First-principles data

PBEsol run on layered hexagonal GaN alloyed with Zn and Mo (25% and 8.33% of the cation sublattice, respectively), flat layers imposed, unstressed, disorder represented by a single Ga₃₂Zn₁₂Mo₄N₄₈ quasirandom cell (remark: not checked against measurements; an electronic state is unsure; a structure has almost no gap, so the k-mesh may be too coarse; a structure wasn't relaxed in its final electronic state) finished: energy above the wurtzite phase = 310.0 meV per formula unit
r2SCAN+rVV10 run on zinc-blende-type AlN alloyed with Ga and La at cation fractions of 4.17% and 4.17%, respectively, unstressed, disorder represented by a single Al₄₄Ga₂La₂N₄₈ quasirandom cell (remark: not checked against measurements) finished: energy above the wurtzite phase = 44.2 meV per formula unit
r²SCAN run on cubic rocksalt (B1) Al₀.₆₇Sc₀.₃₃N with calcium and silicon substituting 2.08% and 2.08% of the cations, respectively, unstressed, disorder represented by a single Al₃₀Sc₁₆SiCaN₄₈ quasirandom cell (remark: the same calculation in r2SCAN+rVV10 missed its lab check) finished: energy above the wurtzite phase = 172.1 meV per formula unit
HSE06 on r2SCAN+rVV10 geometries run on cubic rocksalt (B1) GaN with lithium and silicon substituting 2.08% and 4.17% of the cations, respectively, unstressed, disorder represented by a single Ga₄₅Si₂LiN₄₈ quasirandom cell (remark: the same calculation in r2SCAN+rVV10 missed its lab check) finished: energy above the wurtzite phase = 909.6 meV per formula unit
r²SCAN run on held-flat layered hexagonal Al₀.₇₅Sc₀.₂₅N with 2.08% cation vacancies and 2.08% N vacancies, mutually compensating, unstressed, disorder represented by a single Al₃₅Sc₁₂N₄₇ quasirandom cell (remark: not checked against measurements) finished: energy above the wurtzite phase = 93.0 meV per formula unit
LDA run on zinc-blende-type AlN alloyed with Li and Ta at cation fractions of 4.17% and 4.17%, respectively, unstressed, disorder represented by a single Al₄₄Li₂Ta₂N₄₈ quasirandom cell (remark: not checked against measurements) finished: energy above the wurtzite phase = 83.9 meV per formula unit
r2SCAN+rVV10 run on rock salt Al0.75Sc0.25N with As on 2.08% of the anion sites, unstressed, disorder represented by a single Al₃₆Sc₁₂N₄₇As quasirandom cell (remark: this method missed its lab check) finished: energy above the wurtzite phase = 226.1 meV per formula unit
r2SCAN+rVV10 run on cubic rocksalt (B1) ZnO with 4.17% manganese substitution on the cation sublattice, unstressed, disorder represented by a single Zn₄₆Mn₂O₄₈ quasirandom cell (remark: this method missed its lab check) finished: energy above the wurtzite phase = 143.5 meV per formula unit
r²SCAN run on zinc blende Al0.75Sc0.25N with Zn on 8.33% of the cation sites and Hf on 8.33% of the cation sites, stress-free, one quasi-random Al28Sc12Hf4Zn4N48 cell (remark: not checked against measurements) finished: energy above the wurtzite phase = 102.0 meV per formula unit
LDA run on layered hexagonal GaN alloyed with Sr and Ge (12.5% and 12.5% of the cation sublattice, respectively), flat layers imposed, unstressed, disorder represented by a single Ga₃₆Sr₆Ge₆N₄₈ quasirandom cell (remark: not checked against measurements) finished: energy above the wurtzite phase = 415.5 meV per formula unit
r2SCAN+rVV10 run on cubic rocksalt (B1) AlN with indium and yttrium substituting 4.17% and 4.17% of the cations, respectively, unstressed, disorder represented by a single Al₄₄In₂Y₂N₄₈ quasirandom cell (remark: this method missed its lab check) finished: energy above the wurtzite phase = 366.2 meV per formula unit
HSE06 on r2SCAN+rVV10 geometries run on layered hexagonal GaN alloyed with Be and Ge (25% and 25% of the cation sublattice, respectively), flat layers imposed, unstressed, disorder represented by a single Ga₂₄Be₁₂Ge₁₂N₄₈ quasirandom cell (remark: not checked against measurements) finished: energy above the wurtzite phase = 460.3 meV per formula unit
LDA run on h-BN-like ZnO with 2.08% Zr and 2.08% compensating vacancies on the cation sublattice, constrained to be planar, unstressed, disorder represented by a single Zn₄₆ZrO₄₈ quasirandom cell (remark: not checked against measurements) finished: energy above the wurtzite phase = 97.1 meV per formula unit
HSE06 on r2SCAN+rVV10 geometries run on zinc-blende-type GaN alloyed with Li and Hf at cation fractions of 2.08% and 4.17%, respectively, unstressed, disorder represented by a single Ga₄₅Hf₂LiN₄₈ quasirandom cell (remark: not checked against measurements) finished: energy above the wurtzite phase = 30.2 meV per formula unit
LDA run on layered hexagonal AlN alloyed with B and La (8.33% and 8.33% of the cation sublattice, respectively), flat layers imposed, unstressed, disorder represented by a single Al₄₀B₄La₄N₄₈ quasirandom cell (remark: not checked against measurements) finished: energy above the wurtzite phase = 263.1 meV per formula unit
LDA run on Y-substituted ZnO in the rocksalt structure (cation-site occupancy: 4.17% Y, 2.08% compensating vacancies), unstressed, disorder represented by a single Zn₄₅Y₂O₄₈ quasirandom cell (remark: the same calculation in r2SCAN+rVV10 missed its lab check) finished: energy above the wurtzite phase = 168.7 meV per formula unit
r²SCAN run on ZnS with 33.3% cation-site Ca doping in the layered-hexagonal (h-BN-type) phase, layers held planar, unstressed, disorder represented by a single Zn₃₂Ca₁₆S₄₈ quasirandom cell (remark: not checked against measurements) finished: energy above the wurtzite phase = 155.2 meV per formula unit
HSE06 on r2SCAN+rVV10 geometries run on Si-substituted ZnO in the rocksalt structure (cation-site occupancy: 2.08% Si, 2.08% compensating vacancies), unstressed, disorder represented by a single Zn₄₆SiO₄₈ quasirandom cell (remark: the same calculation in r2SCAN+rVV10 missed its lab check) finished: energy above the wurtzite phase = 231.3 meV per formula unit
LDA run on layered hexagonal AlN alloyed with Zn and Ge (12.5% and 12.5% of the cation sublattice, respectively), flat layers imposed, unstressed, disorder represented by a single Al₃₆Zn₆Ge₆N₄₈ quasirandom cell (remark: not checked against measurements) finished: energy above the wurtzite phase = 266.3 meV per formula unit
LDA run on h-BN-like ZnO with 4.17% Sn and 4.17% compensating vacancies on the cation sublattice, constrained to be planar, unstressed, disorder represented by a single Zn₄₄Sn₂O₄₈ quasirandom cell (remark: not checked against measurements) finished: energy above the wurtzite phase = 73.9 meV per formula unit
r2SCAN+rVV10 run on zb-AlN:Dy with Dy on 25% of cation sites, unstressed, disorder represented by a single Al₃₆Dy₁₂N₄₈ quasirandom cell (remark: not checked against measurements) finished: energy above the wurtzite phase = 110.7 meV per formula unit
HSE06 on r2SCAN+rVV10 geometries run on zinc-blende-type AlN alloyed with Sr and Si at cation fractions of 8.33% and 8.33%, respectively, unstressed, disorder represented by a single Al₄₀Sr₄Si₄N₄₈ quasirandom cell (remark: not checked against measurements) finished: energy above the wurtzite phase = 30.6 meV per formula unit
HSE06 on r2SCAN+rVV10 geometries run on rock salt AlN with Li on 8.33% of the cation sites and Ta on 8.33% of the cation sites, stress-free, one quasi-random Al40Li4Ta4N48 cell (remark: the same calculation in r2SCAN+rVV10 missed its lab check) finished: energy above the wurtzite phase = 93.6 meV per formula unit
LDA run on layered hexagonal AlN alloyed with Sr and Hf (8.33% and 8.33% of the cation sublattice, respectively), flat layers imposed, unstressed, disorder represented by a single Al₄₀Sr₄Hf₄N₄₈ quasirandom cell (remark: not checked against measurements) finished: energy above the wurtzite phase = 217.1 meV per formula unit
LDA run on cubic rocksalt (B1) Al₀.₆₇Sc₀.₃₃N with calcium and titanium substituting 2.08% and 2.08% of the cations, respectively, unstressed, disorder represented by a single Al₃₀Sc₁₆TiCaN₄₈ quasirandom cell (remark: the same calculation in r2SCAN+rVV10 missed its lab check) finished: energy above the wurtzite phase = 7.2 meV per formula unit
r²SCAN run on zinc-blende-type Al₀.₇₅Sc₀.₂₅N alloyed with Mg and Zr at cation fractions of 4.17% and 4.17%, respectively, unstressed, disorder represented by a single Al₃₂Sc₁₂Zr₂Mg₂N₄₈ quasirandom cell (remark: not checked against measurements) finished: energy above the wurtzite phase = 115.0 meV per formula unit
PBEsol run on cubic rocksalt (B1) GaN with zinc and tungsten substituting 6.25% and 2.08% of the cations, respectively, unstressed, disorder represented by a single Ga₄₄Zn₃WN₄₈ quasirandom cell (remark: the same calculation in r2SCAN+rVV10 missed its lab check) finished: energy above the wurtzite phase = 789.0 meV per formula unit
LDA run on zinc-blende-type AlN alloyed with Ca and Ge at cation fractions of 25% and 25%, respectively, unstressed, disorder represented by a single Al₂₄Ca₁₂Ge₁₂N₄₈ quasirandom cell (remark: not checked against measurements) finished: energy above the wurtzite phase = 92.6 meV per formula unit